Calculated properties

Within ωB97M-V/SMD//B3LYP-D4, the aqueous cleavage of the Si-O bond of Si((CH2)3NH2)(OH)2-OSiH3 (a cluster model of a low-k film or a silane's monolayer) by HF2⁻ (3 additional explicit water molecules, 1 M etchant, associative mechanism) (remark: this method missed its lab check) is found to have an Eel(reactant complex) − Eel(separated reactants) of -89.9 kJ mol⁻¹, an electronic energy of transition state 1 (silicon–fluorine bond formation) referenced to the infinitely separated reactants of -56.6 kJ mol⁻¹, an electronic energy of INT (adduct) relative to infinitely separated reactants of -64.2 kJ mol⁻¹, a ΔE_elec of the Si–O bond-breaking transition state TS2 vs. separated reactants of -39.4 kJ mol⁻¹ and an electronic energy of the post-reaction complex with respect to the separated reactants of -63.7 kJ mol⁻¹. the aqueous oxidation of the Si-Si bond of Si(SiH3)2(OH)-SiH3 (a cluster model of silicon) by H2O2 with F⁻ (3 further explicit waters, etchant at 1 mol/L, its parts already together, multistep oxidation) was studied in ωB97M-V/SMD//B3LYP-D4 (remark: this method missed its lab check), where its Eel(reactant complex) − Eel(separated reactants) equals -47.0 kJ mol⁻¹, its ΔEel(separated reactants → TS1, Si–O formation + H transfer) equals 11.8 kJ mol⁻¹, its electronic energy of the intermediate relative to the separated reactants (with the bond whole) equals 5.9 kJ/mol, its electronic energy of the second transition state relative to the separated reactants (Si-O forms, Si-Si breaks, O-O breaks and H transfer) equals 32.9 kJ/mol and its electronic energy of the post-reaction complex with respect to the separated reactants equals -563.3 kJ mol⁻¹. Within ωB97M-V/SMD//B3LYP-D4, aqueous-phase Si–Cl scission of SiCl(OH)2-Cl by the HF2⁻ ion (3 additional explicit water molecules, 1 M etchant, associative mechanism) (remark: this method missed its lab check) is found to have an Eel(reactant complex) − Eel(separated reactants) of -59.8 kJ mol⁻¹, an electronic energy of transition state 1 (silicon–fluorine bond formation) referenced to the infinitely separated reactants of -34.4 kJ mol⁻¹, an electronic energy of INT (adduct) relative to infinitely separated reactants of -84.6 kJ mol⁻¹, a ΔE_elec of the Si–Cl bond-breaking transition state TS2 vs. separated reactants of -78.9 kJ mol⁻¹ and an electronic energy of the post-reaction complex with respect to the separated reactants of -152.0 kJ mol⁻¹. Within ωB97M-V/SMD//B3LYP-D4, the aqueous oxidation of the Si-Si bond of SiH2(OH)-SiH2BH3⁻ (a cluster model of boron-doped silicon) by H2O2 (extra explicit H2O: 3, etchant: 1 mol/L, reaction type: multistep oxidation) (remark: this method missed its lab check) is found to have an Eel(reactant complex) − Eel(separated reactants) of -43.9 kJ mol⁻¹, a ΔEel(separated reactants → TS1, Si–O formation + 3 H transfers) of 50.4 kJ mol⁻¹, an electronic energy of INT (adduct) relative to infinitely separated reactants of 37.4 kJ mol⁻¹, an electronic energy of the second transition state relative to the separated reactants (Si-O forms, Si-Si breaks, O-O breaks and 3 H transfers) of 66.7 kJ/mol and an electronic energy of the post-reaction complex with respect to the separated reactants of -585.3 kJ mol⁻¹. Within ωB97M-V/SMD//B3LYP-D4, OH⁻-mediated Si–N bond breaking in the Si(OH)3-N(SiH3)2 cluster model of silicon nitride in water (3 additional explicit water molecules, 1 M etchant, associative mechanism) (remark: this method missed its lab check) is found to have an Eel(reactant complex) − Eel(separated reactants) of -93.5 kJ mol⁻¹, a ΔEel(separated reactants → TS1, Si–O formation + H transfer) of -36.6 kJ mol⁻¹, an electronic energy of INT (adduct) relative to infinitely separated reactants of -79.1 kJ mol⁻¹, an electronic energy of TS2 (Si-N bond cleavage and H transfer) relative to the separated reactants of -28.4 kJ mol⁻¹ and an electronic energy of the post-reaction complex with respect to the separated reactants of -106.9 kJ mol⁻¹. Within ωB97M-V/SMD//B3LYP-D4, the aqueous cleavage of the Si-Ge bond of SiHF2-GeH3 (a cluster model of SiGe) by HF (3 further explicit waters, etchant at 1 mol/L, associative path) (remark: this method missed its lab check) is found to have an Eel(reactant complex) − Eel(separated reactants) of -22.4 kJ mol⁻¹, a ΔEel(separated reactants → TS1, Si–F formation + H transfer) of -20.3 kJ mol⁻¹, an electronic energy change from the separated reactants to the first intermediate (adduct) of -44.5 kJ mol⁻¹, a ΔE_elec of the Si–Ge bond-breaking transition state TS2 vs. separated reactants of 18.6 kJ mol⁻¹, a relative electronic energy of the second intermediate (bond cleaved, new group at the center, separated reactants set to zero) of 7.9 kJ mol⁻¹ and a TS3 electronic energy relative to the sum of the isolated reactant energies (2-fold H transfer) of 12.1 kJ mol⁻¹. Within ωB97M-V/SMD//B3LYP-D4, the Si-Si bond-breaking attack of OH⁻(aq) on the SiH2(SiH3)-SiH3 cluster model of silicon (3 additional explicit water molecules, 1 M etchant, associative mechanism) (remark: this method missed its lab check) is found to have an Eel(reactant complex) − Eel(separated reactants) of -20.9 kJ mol⁻¹, an electronic energy of transition state 1 (silicon–oxygen bond formation) referenced to the infinitely separated reactants of -19.9 kJ mol⁻¹, an electronic energy change from the separated reactants to the first intermediate (adduct) of -30.9 kJ mol⁻¹, an electronic energy of the second transition state (Si–Si bond breaking) with respect to the isolated reactants of -8.8 kJ mol⁻¹, a relative electronic energy of the second intermediate (bond cleaved, new group at the center, separated reactants set to zero) of -23.2 kJ mol⁻¹ and an electronic energy of the third transition state (hydrogen transfer) with respect to the separated reactants of -11.8 kJ mol⁻¹. Si-O scission by OH⁻(aq) in Si(OH)3-OZr(OH)3 (Zr silicate cluster) (3 additional explicit water molecules, 1 M etchant, associative mechanism) was studied in ωB97M-V/SMD//B3LYP-D4 (remark: this method missed its lab check; includes the metal's uptake of water; the metal may hold too few waters; forms with a further bridge, which can be much lower, were left out), where its Eel(reactant complex) − Eel(separated reactants) equals -170.1 kJ mol⁻¹, its electronic energy of transition state 1 (silicon–oxygen bond formation) referenced to the infinitely separated reactants equals -87.8 kJ mol⁻¹, its electronic energy change from the separated reactants to the first intermediate (adduct) equals -98.1 kJ mol⁻¹, its electronic energy of the second transition state (hydrogen transfer) with respect to the isolated reactants equals -97.5 kJ mol⁻¹, its Eel(INT2, adduct) − Eel(separated reactants) equals -131.2 kJ mol⁻¹ and its electronic energy change from the separated reactants to transition state 3 (Si-O bond dissociation) equals -116.1 kJ mol⁻¹. the aqueous oxidation of the Si-Si bond of SiH2(OH)-SiH2PH2 (a cluster model of phosphorus-doped silicon) by H2O2 (extra explicit H2O: 3, etchant: 1 mol/L, reaction type: multistep oxidation) was studied in ωB97M-V/SMD//B3LYP-D4 (remark: this method missed its lab check), where its Eel(reactant complex) − Eel(separated reactants) equals -34.7 kJ mol⁻¹, its ΔEel(separated reactants → TS1, Si–O formation + H transfer) equals 19.2 kJ mol⁻¹, its electronic energy change from the separated reactants to the first intermediate (adduct) equals 18.1 kJ mol⁻¹, its second-step (2 H transfers) transition-state electronic energy relative to the reactants at infinite separation equals 33.4 kJ mol⁻¹, its Eel(INT2, adduct) − Eel(separated reactants) equals -14.4 kJ mol⁻¹ and its electronic energy of the third transition state relative to the separated reactants (Si-O forms, Si-Si breaks, O-O breaks and 3 H transfers) equals 38.1 kJ/mol. Si-N bond scission by aqueous HCl in Si(NHSiH3)2(OH)-NHSiH3 (a model cluster for Si3N4) (3 additional explicit water molecules, 1 M preassociated etchant, associative pathway) was studied in ωB97M-V/SMD//B3LYP-D4 (remark: this method missed its lab check), where its Eel(reactant complex) − Eel(separated reactants) equals -54.9 kJ mol⁻¹, its electronic energy of transition state 1 (silicon–chlorine bond formation) referenced to the infinitely separated reactants equals -28.1 kJ mol⁻¹, its electronic energy of INT (adduct) relative to infinitely separated reactants equals -35.6 kJ mol⁻¹, its ΔE_elec of the Si–N bond-breaking transition state TS2 vs. separated reactants equals -18.3 kJ mol⁻¹ and its electronic energy of the post-reaction complex with respect to the separated reactants equals -33.8 kJ mol⁻¹. Within ωB97M-V/SMD//B3LYP-D4, the aqueous oxidation of the Si-As bond of Si(OH)3-AsH2 (a cluster model of arsenic-doped silicon) by H2O2 (extra explicit H2O: 3, etchant: 1 mol/L, reaction type: multistep oxidation) (remark: this method missed its lab check) is found to have an Eel(reactant complex) − Eel(separated reactants) of -43.3 kJ mol⁻¹, a ΔEel(separated reactants → TS1, Si–O formation + H transfer) of 16.3 kJ mol⁻¹, an electronic energy change from the separated reactants to the first intermediate (adduct) of 12.1 kJ mol⁻¹, an electronic energy of the second transition state (hydrogen transfer) with respect to the isolated reactants of 12.4 kJ mol⁻¹, an Eel(INT2, adduct) − Eel(separated reactants) of -2.9 kJ mol⁻¹ and an electronic energy of the third transition state relative to the separated reactants (As-O forms, Si-As breaks, O-O breaks and H transfer) of 37.6 kJ/mol. Within ωB97M-V/SMD//B3LYP-D4, the SiH-NH + H3PO4 reaction (aq, Si–N cleavage, corner site of the Si4(NH)6 cage model of silicon nitride, other corners bearing H) (direct reaction in 1 M etchant without forming an adduct, 3 extra explicit solvent waters) (remark: this method missed its lab check) is found to have an Eel(reactant complex) − Eel(separated reactants) of -68.2 kJ mol⁻¹, an electronic energy of the transition state relative to the separated reactants (Si-O forms, Si-N breaks and 3 H transfers) of -55.8 kJ/mol and an electronic energy of the post-reaction complex with respect to the separated reactants of -184.6 kJ mol⁻¹.